[SG4] Cd4SSe2Te in P4/mmm: calculated bandgap energy = 0.00 eV
[PET-MAD-S 1.6 (machine-learned potential)] TaW2Re4 in I4mm: atomic volume = 15.4 Å³/atom